DFT results

| compound | case | method | remark | result |
|---|---|---|---|---|
| clean Si(001)-2×1 with rebonded SB steps | reaction SiHCl3(g) → SiCl3* + H* (dissociative adsorption) at the two atoms of the upper terrace's last dimer (bare Si and bare Si), 4.73 nm² cell | r2SCAN+rVV10 | this method missed its lab check on barriers; the steps were kept buckled, though a level form with spins is lower in some methods | barrier height referenced to the adsorbed state 0.47 eV; transition state energy with respect to the isolated reactants 0.03 eV; backward reaction barrier 2.36 eV; energetic span of the reaction path (largest rise from any state to a later one) 0.47 eV |
| amorphous SiO₂ with 4.1×10¹⁴ OH/cm² | reaction O-H* + O-Hf(NEt2)3* → (O)2Hf(NEt2)2* + HNEt2 (later ligand exchange; following O-H* + Hf(NEt2)4 → O-Hf(NEt2)3* + HNEt2; the grafted Hf is bonded to one O of the surface), 1.45 nm² cell | r2SCAN+rVV10 | this method missed its lab check on barriers; may be largely strain; one patch of a glass that a learned potential made | barrier height 0.12 eV; ΔE‡_rev (adsorbed products) 0.78 eV; overall energy barrier including desorption (largest rise from any state to a later one) 0.59 eV |
| H-terminated Si(001)-(2×1) except at the reaction site | reaction SiHCl3(g) → SiCl3* + H* (dissociative adsorption) at the two atoms of one dimer (bare Ge and bare Ge), 2.36 nm² cell | RPBE//r2SCAN+rVV10 | r2SCAN+rVV10 missed its lab check on barriers | barrier height referenced to the adsorbed state 0.55 eV; transition state energy with respect to the isolated reactants 0.91 eV; backward reaction barrier 1.85 eV; energetic span of the reaction path (largest rise from any state to a later one) 0.91 eV |